Computed values

When Sc on Si's site in 4H-SiC (P63mc) (4H polytype, charge 0, spin 1/2, on the quasi-cubic site of Si, about Cs symmetry, nucleus: Sc with 4 C at 2.10 to 2.16 Å, part of the defect, 2.16 Å from the atom with the most spin) is calculated with DD-PBE0 on HSE06 geometries (remark: not checked against measurements), the CQ(⁴⁵Sc) is -13.5 MHz.
We ran DD-PBE0 on HSE06 geometries on a nearest-neighbor Sc_Ga–Fe_Ga pair in wurtzite GaN (P6_3mc, No. 186) (charge 0, spin 5/2, about C1 symmetry, nucleus: Sc with 4 N at 2.05 to 2.07 Å, part of the defect, 3.21 Å from the atom with the most spin) (remark: not checked against measurements) and found that its CQ(⁴⁵Sc) is -5.38 MHz.
When a nearest-neighbor Sc_Zr–Al_Zr pair in monoclinic ZrO2 (P2_1/c, No. 14) (charge -1, spin 1/2, about C1 symmetry, nucleus: Sc with 7 O at 2.06 to 2.37 Å, part of the defect, 2.37 Å from the atom with the most spin) is calculated with r2SCAN on HSE06 geometries (remark: not checked against measurements; this charge is never the stable one), the CQ(⁴⁵Sc) is -17.4 MHz.
We ran r2SCAN on HSE06 geometries on Sc on Hf's site next to Zr on Hf's site in monoclinic HfO2 (P21/c) (charge 0, spin 1/2, about C1 symmetry, nucleus: Sc with 7 O at 2.06 to 2.33 Å, part of the defect, 2.19 Å from the atom with the most spin) (remark: not checked against measurements) and found that its CQ(⁴⁵Sc) is -11.4 MHz.